Simulation summary

When Nb2BS MAX phase is calculated with r2SCAN, the E_form is -1.02 eV per atom.

We ran evGW0 from r2SCAN on Sn(SCN)F (space group Pnma) and found that its minimum vertical QP gap in eigenvalue-only self-consistent GW with fixed W (evGW0) is 5.18 eV.

When AlAsO3 (space group R-3) is calculated with DD-RSH-CAM with spin-orbit coupling, the calculated band gap is 6.81 eV.

We ran r2SCAN on VMo5 (space group Cmmm) and found that its G-modulus is 117 GPa and its elastic modulus (E) is 307 GPa.

We ran RPBE on a (11-20)-oriented surface of TiVO3 (space group R3c) and found that its RPBE E_ad(CO) is -0.948 eV.

We ran r2SCAN+rVV10 on Y4AgSe3 (space group Cmmm) and found that its bulk modulus B is 77 GPa.

When Li4SiS4 (space group Cmcm) is calculated with r2SCAN+rVV10, the density ρ is 1.90 g cm⁻³, the E_hull (compound itself excluded from the hull) is 30 meV per atom and the E_coh is 3.93 eV per atom. When Li4SiS4 (orthorhombic, Pnma) is measured, the density is 1.864 g/cm³ (calculated from X-ray cell).

When ZnTi15N16 (space group Im-3m) is calculated with r2SCAN, the density ρ is 5.50 g cm⁻³, the E_hull (compound itself excluded from the hull) is 28 meV per atom, the E_coh is 6.45 eV per atom and the N(E_F) is 0.39 per eV per atom.

We ran r2SCAN+rVV10 on the (10-10) surface of KSnAs (space group P63mc) and found that its surface energy is 0.56 J/m^2.

When Sr2MoO5 (space group Pnma) is calculated with r2SCAN+rVV10, the E_form is -2.88 eV per atom.

We ran r2SCAN on Hf3FeCo8 (space group R3m) and found that its elongation of the crystal's equilibrium form is 1, its Wulff shape flatness is 1.01, its percentage of total facet area from the dominant form in the equilibrium morphology is 26 %, its Wulff-averaged surface energy is 2.53 J/m^2, its formation energy of a 5-nanometer particle is 0.035 eV per atom and its Wulff shape sphericity Ψ is 0.98.

We ran r2SCAN on LaNiAg (space group Cmcm) and found that its E_form is -0.27 eV per atom.